Simulation summary

a mean-field microkinetic model on rev-vdW-DF2 (worse than guessing on published processes) predicts that thermal atomic layer deposition of WSi₂ from W(CO)₆ followed by SiH₄ on the Si-terminated (112) surface of tetragonal WSi₂ (doses: 10 Pa for 2 s then 100 Pa for 10 s, with 5 s purges) (remark: this model missed its lab check; growth from the precursor alone may be false; the model has no sink for the precursor's carbon, so any that stays limits growth; saturation is unsure, as dense layers rebuild the surface; unlimited, CVD-like growth from an endless supply of gas) has a net areal density of Si atoms added per cycle at 400 °C of 56 atoms/nm² and a net areal density of W atoms added per cycle at 400 °C of 28 atoms/nm².
a mean-field microkinetic model on RPBE//rev-vdW-DF2 (worse than guessing on published processes) gives thermal ALD of TiSi on Si-terminated TiSi(210) (axes b < c < a) from TiBr4, then SiH2Cl2 (doses: 10 Pa for 2 s then 100 Pa for 10 s, with 5 s purges) (remark: this model missed its lab check; no growth of TiSi; that may be false, as this functional puts deposition too far uphill) a net areal density of Si atoms added per cycle at 100 °C of 0.00 atoms/nm², a net areal density of Ti atoms added per cycle at 100 °C of 0.00 atoms/nm², a net areal density of Si atoms added per cycle at 200 °C of 0.00 atoms/nm², a net areal density of Ti atoms added per cycle at 200 °C of 0.00 atoms/nm², a net areal density of Si atoms added per cycle at 300 °C of 0.00 atoms/nm² and a net areal density of Ti atoms added per cycle at 300 °C of 0.00 atoms/nm².
a mean-field microkinetic model on optB88-vdW//rev-vdW-DF2 (worse than guessing on published processes) gives thermal AB-cycle ALD of TaSi₂ (A = TaI₅, B = SiH₂Cl₂) on Si-terminated TaSi₂(10-12) (doses: 10 Pa for 2 s then 100 Pa for 10 s, with 5 s purges) (remark: this model missed its lab check; growth from the precursor alone may be false; no growth of TaSi2; that may be false, as this functional puts deposition too far uphill; the outcome rests on a by-product's vapour pressure, which is very unsure) a net areal density of Si atoms added per cycle at 200 °C of 0.060 atoms/nm² and a net areal density of Ta atoms added per cycle at 200 °C of 0.030 atoms/nm².
a mean-field microkinetic model on optB88-vdW//rev-vdW-DF2 (worse than guessing on published processes) predicts that TiSi₂ thermal ALD with sequential TiI₄ and SiH₃N(CH₃)₂ pulses on Si-terminated C54-type TiSi₂(111) (doses: 10 Pa for 2 s then 100 Pa for 10 s, with 5 s purges) (remark: this model missed its lab check; some by-products' volatility is assumed; saturation is unsure, as dense layers rebuild the surface; self-limited growth, with solid C favoured) has a net areal density of Si atoms added per cycle at 400 °C of 0.87 atoms/nm² and a net areal density of Ti atoms added per cycle at 400 °C of 0.44 atoms/nm².